DFT results

r2SCAN meta-GGA predicts that an In atom (bonded to 5 O and 1 H; to 5 O without the defect; 1.79 Å from the defect) at interstitial H (charge -1; as H on metal; nearest metals In at 1.8 Å, In at 1.8 Å, Ga at 2.7 Å, Ga at 3.1 Å and In at 3.2 Å) in InGaZnO4 in the amorphous state (remark: not checked against measurements; a learned potential made the glass; usually not the lowest form at this charge; without the cell's charged background, about 0.2 eV higher per unit of positive charge; with the core hole its sign may differ) has an initial-state chemical shift of the In 1s binding energy from its mean in the defect-free film of -0.25 eV and a ΔEB(In 1s, initial state) with respect to the same site in the defect-free cell of -0.35 eV.